Calculated properties

Compound & Symmetry & Case & Functional & Remark & Result \\
\hline
interstitial H near the orthorhombic HfO$_{2}$(100)/amorphous SiO$_{2}$ interface & - & 1.0 Å into the amorphous SiO2 from interface 2, bonded to 1 O at charge +1, bonded to 1 Hf + 1 Si at charge -1, Fermi level at the VBM of orthorhombic HfO2, against H2 molecules & HSE & one site in one model; not checked against measurements & defect formation energy E$_{f}$ for q = +1 -4.43 eV; defect formation energy E$_{f}$ for q = -1 4.64 eV \\
silicon on the aluminum site near the interface of a-Al$_{2}$O$_{3}$ on a-SiO$_{2}$ & - & 1.0 Å from interface 2 in a-Al$_{2}$O$_{3}$, coordinated by 4 O & TASK & one site in one model; shallow levels aren't counted & q(E$_{F}$ = E$_{VBM}$), a-Al$_{2}$O$_{3}$ 1 e; stable charge state with the Fermi level at the conduction band minimum of a-Al$_{2}$O$_{3}$ -1 e \\
polar orthorhombic Hf$_{0.5}$Zr$_{0.5}$O$_{2}$ (space group Pca2₁) & - & (011) film, equibiaxial strain 0%, one SQS realization (Hf$_{16}$Zr$_{16}$O$_{64}$), lowest unconstrained path found for polarization switching in 32 f.u. & HSE06 on r2SCAN+rVV10 geometries & not checked against measurements & activation barrier for ferroelectric switching 66.8 meV per formula unit \\
interstitial O near a-SiO$_{2}$ on a-InGaZnO$_{4}$, model 2 & - & amorphous InGaZnO$_{4}$ side of interface 2, depth 4.0 Å, bound to 2 In and 1 Zn in the +1 charge state, 2 In and 1 Zn in the -2 state & HSE & one site in one model; the defect moves or rebonds away from this site; its depth differs with its charge & M$_{tot}$ (spin) for charge state -1 1 μ_B; nearest-neighbor distance of the O atom, to Zn, charge state -1 1.968 Å; intrinsic atomic orbital (IAO) partial charge of O in charge state -1 -0.71 e; largest Hirshfeld atomic magnetic moment, on O, in charge state -1 0.58 μ_B \\
cubic GaAs & - & O$_{\mathrm{i}}$, charge -2, Td symmetry, local vibrational mode: the only one, 3-fold degenerate & HSE06 at r2SCAN's lattice & - & ω$_{harm}$ (64-site cell, 1 k-point) 406 cm⁻¹ \\
TaP & I41md & free-standing 0.57 nm thick (001) film, 4 atomic layers, unlike faces with the top one Ta-terminated, with 9 Cl atoms/nm² adsorbed in an ordered layer on the top face, 300 K, current along the more conductive in-plane <100> axis & r²SCAN & not checked against measurements & Sharvin conductance per unit width 5.75 G₀/nm; area-normalized ballistic conductance 0.783 ×10¹⁵ S/m²; ratio of ballistic conductance per cross-sectional area to that of the bulk 15.3; (σ/τ)/(σ/τ)_bulk at equal constant τ 11.5 \\
4-layer stack of GaS in AbbA CaaC BccB CbbC stacking & - & atomic planes listed from the bottom, A/B/C for anions and a/b/c for cations & rev-vdW-DF2 & not checked against measurements & in-plane lattice constant held at the single-layer value 3.600 Å; electrostatic potential jump from the vacuum below to the vacuum above 32.9 mV; out-of-plane polarization P_2D (positive upward) 0.291 pC/m \\
free-standing (100) nanosheet of β-Ga$_{2}$O$_{3}$ (C2/m) containing 6 layers of cations & - & hkl referred to a 12.2×3.0×5.8 Å cell, p(2×1) surface cell, clean surfaces, 2 Mg substituting Ga and 1 O vacancy per 35 Å², dopants in cation layer 2 & r2SCAN+rVV10 & not checked against measurements; the k-mesh can miss a band edge & ionization potential (IP) at the face nearest the dopants 6.89 eV; E$_{vac}$ − E$_{VBM}$ at the far surface 7.34 eV; electron affinity E$_{ea}$ of the film face nearer the dopant atoms 4.21 eV; far-side electron affinity 4.66 eV; computed E$_{gap}$ (counting any surface states) 2.68 eV \\
β-Si$_{3}$N$_{4}$ (0001) facet functionalized with NH$_{2}$ at 6.0/nm² and NH at 6.0/nm² & - & surface N atom (bonded to H and Si, and to W of the adsorbate; accepting an H bond from N, donating an H bond to N; level with the adsorbate-free surface's top heavy atom) beside the adsorbed product of the step N-W(NtBu)2(NMe2)* + NH3 → N-W(NtBu)2(NH2)* + HNMe2 (earlier: W(NtBu)2(NMe2)2 binds at N-H and loses NMe2 as HNMe2), surface coverage 0.67 nm⁻² & r2SCAN ΔSCF on r2SCAN+rVV10 geometries & its lab check passed, but had no case like this; the product may have lower forms & binding energy E$_{b}$ of the nitrogen 1s level with respect to the vacuum level of the surface without adsorbates (calibrated to one measured line) 401.01 eV; XPS chemical shift of N 1s from the substrate component 0.59 eV; N 1s CLS in the initial-state approximation, relative to the substrate peak 0.70 eV; final-state contribution to the N 1s core-level shift relative to the substrate peak -0.11 eV \\
thermal ALD of Ti5Si3 on Si/Ti-terminated Ti5Si3(0001) from Ti(CH3)2Cp2, then SiH4, then H2 & - & doses: 10 Pa for 2 s then 100 Pa for 10 s then 100 Pa for 10 s, with 5 s purges & a mean-field microkinetic model on RPBE//rev-vdW-DF2 (worse than guessing on published processes) & this model missed its lab check; the model has no sink for the precursor's carbon, so any that stays limits growth; saturation is unsure, as dense layers rebuild the surface; no growth of Ti5Si3; that may be false, as this functional puts deposition too far uphill & net GPC (Si, 100 °C) 0.00 atoms/nm²; net GPC (Ti, 100 °C) 0.00 atoms/nm²; net GPC (Si, 300 °C) 0.00 atoms/nm²; net GPC (Ti, 300 °C) 0.00 atoms/nm²; net GPC (Si, 400 °C) 0.00 atoms/nm²; net GPC (Ti, 400 °C) 0.00 atoms/nm² \\
pristine m-WO$_{3}$(001) & - & ordered monolayer of the carboxylic acid C12H22O2 (R-COOH → RCOO* + H*, R = undec-10-enyl, H* on a surface anion), Γ = 1.84 molecules nm⁻², 1/cell & rev-vdW-DF2 & this kind of calculation missed its lab check; such tilts were far too large; protons moved, so the layer isn't quite the equation's product & tail-group tilt (from surface normal) 71 deg \\
InAlP$_{2}$:Ge (P-4m2, [Ge] = 3.4×10²⁰ cm⁻³, 3.12% of Al sites) & - & periodically doped ordered alloy, neutral impurities, r2SCAN cell parameters from before doping, excluding SOC & r²SCAN & not checked against measurements & conduction valley energy at k = 0.21·Z (from Γ) relative to the CBM in the undoped host 0.134 eV; shift on doping of the conduction valley located 0.21 of the way from Γ to Z relative to the conduction band minimum -0.016 eV; energy of the conduction valley at R relative to the band edge in the undoped host 0.267 eV; shift on doping of the R conduction valley relative to the conduction band minimum 0.005 eV \\
bare Cu(100) slab & - & C atom (in C2H6Al; bonded to 3 H and Al, and to Cu of the surface) of the adsorbed product of the step AlMe3 → AlMe2* + Me*, surface coverage 0.99 nm⁻² & PBEsol ΔSCF on r2SCAN+rVV10 geometries & its lab check passed, but had no case like this; the product may have lower forms & C 1s binding energy (referenced to the Fermi level, calibrated to one measured line) 283.43 eV \\
monoclinic ZrO$_{2}$ & - & Nb$_{\mathrm{Zr}}$-V$_{\mathrm{Zr}}$, in the q = -3 charge state & r²SCAN & such values missed their lab check, which had only other elements & initial-state Zr 3d core-level shift ΔE$_{B}$ with respect to the perfect crystal for the atom at 3.3 Å from the defect centre -0.44 eV; initial-state Zr 3d core-level shift ΔE$_{B}$ with respect to the perfect crystal for the atom at 3.6 Å from the defect centre -0.84 eV; initial-state Zr 3d core-level shift ΔE$_{B}$ with respect to the perfect crystal for the atom at 4.3 Å from the defect centre -0.75 eV; initial-state Zr 3d core-level shift ΔE$_{B}$ with respect to the perfect crystal for the atom at 4.5 Å from the defect centre -0.53 eV \\
a free-standing (011) film of 8 cation layers cut from polar orthorhombic (Pca21) Hf0.5Zr0.5O2 & - & polar axis c, Hf and Zr in alternate planes, with 3 HCl taken up on each face per 37 Å² cell & r2SCAN+rVV10 & not checked against measurements; includes the effect of the field from its faces' net charge; it may have no barrier to the lower form; only metastable & slab energy in excess of the bulk crystal and free HCl at 0 K, divided by the total area of both surfaces -0.055 J m⁻²; relative energy (references: bulk monoclinic P21/c and free HCl, 0 K) 22.7 meV per cation; excess energy over the most stable geometry identified for the same slab 18 meV per cation \\
Sr,Ta-codoped polar orthorhombic HfO$_{2}$ (Pca2₁) with 6.25% Sr and 12.5% Ta on the cation sites & - & stress-free, Hf$_{26}$Ta$_{4}$Sr$_{2}$O$_{64}$ SQS supercell, one configuration & GGA-PBEsol & not checked against measurements & unit-cell parameter a 5.243 Å; b lattice parameter 5.032 Å; cell length c 5.086 Å \\
hydroxyl-terminated hexagonal La$_{2}$O$_{3}$(0001) with a surface OH density of 10.0 nm⁻² & - & band of the Mo-O stretch of O bonded to three La and Mo (mixed with the symmetric La-O stretch of O bonded to three La and Mo; one mode per cell) at the reacting site after the step O-H* + MoO2Cl2 → O-MoO2Cl* + HCl, A$_{cell}$ = 1.2 nm² & rev-vdW-DF2 & one of several forms of this termination; the product may have lower forms & mean internuclear distance r of the bonds taking part in the stretch 1.838 Å \\
gas-phase dissociative ionization e⁻ + Y(NH2)(OiPr)2 → Y(OiPr)2⁺ + NH2 + 2 e⁻ & - & - & ωB97M-V//ωB97X-D3(BJ) & not checked against measurements & E$_{th}$ (thermochemical, 0 K) 9.39 eV \\
acac-release step SiH$_{3}$OC(CH$_{3}$)(CHC(CH$_{3}$)(O))* ⟶ acac* + SiH$_{3}$* at the Ru(10$\bar{1}$1) surface & - & acac: acetylacetonate & r2SCAN+rVV10//rev-vdW-DF2 & the same calculation in rev-vdW-DF2 missed its lab check; the path may rise further; it probably has a faster way to split; only an estimate, as no saddle converged & transition-state level on the energy profile, with the gas-phase reactant as zero -1.30 eV \\
amorphous GaZnO_x (Ga/Zn = 2/1) & - & Ga atom (bonded to 4 O at 1.83 to 1.89 Å) (the higher in coupling of 2 such), quenched structure 6, no defects & r2SCAN with semicore states & such values missed their lab check; a learned potential made the glass & C_Q(⁷¹Ga) 13.0 MHz \\
amorphous InGaZnO4 of low density (5.24 g/cm³) & - & O atom (neighbours Ga at 1.96 Å (which has 5 O), In at 2.08 Å (5 O), In at 2.14 Å (4 O); 3.33 Å from the defect) at an O vacancy holding one H (charge 0; as H on metal; the missing O was bonded to 2 In and 1 Ga; nearest metals Ga at 2.0 Å, In at 2.3 Å, In at 2.9 Å, Ga at 3.0 Å and In at 3.5 Å) & LAK on r2SCAN geometries & not checked against measurements; a learned potential made the glass; it may ionize in a larger cell; this form is never the stable one in HSE06 & oxygen-17 isotropic hyperfine coupling (HFC) -50.5 MHz; smallest-magnitude ¹⁷O A-tensor principal component -39.6 MHz; intermediate-magnitude principal value of the ¹⁷O hyperfine tensor -40.2 MHz; largest-magnitude principal value of the ¹⁷O hyperfine tensor -71.9 MHz \\
monoclinic HfO$_{2}$ & P2$_{1}$/c & W$_{\mathrm{Hf}}$-H$_{\mathrm{i}}$, total magnetic moment 1 μB for q = +2 and 2 μB for q = +1, metastable configuration at q = +1 & HISS & the pair isn't bound at some charges; the host also self-traps holes; from an extrapolated curve; such barriers missed their lab check, and real ones can be far lower & classical hole-capture energy barrier from the crossing of the configuration-coordinate curves, initial charge +1 1.74 eV \\
trigonal Te & P3$_{1}$21 & Pt$_{\mathrm{i}}$ & HSE & this charge state isn't settled & nearest-neighbour Pt–Te distance, charge state +2 2.53 Å; nearest-neighbour Pt–Te distance, charge state 0 2.54 Å \\
amorphous phase of In-Ga-Zn-O with 1:1:2 cation stoichiometry & - & O atom (bonded to 2 Ga and 1 Zn; 2.93 Å from the defect) at an O vacancy holding one H (charge +1; as H on metal; the missing O was bonded to 1 In, 1 Ga and 2 Zn; nearest metals Ga at 1.8 Å, Zn at 2.2 Å, In at 2.5 Å, Zn at 2.9 Å and Ga at 3.2 Å) & HSE06 on r2SCAN geometries & such values missed their lab check; a learned potential made the glass & ¹⁷O quadrupolar coupling constant C_Q 5.43 MHz \\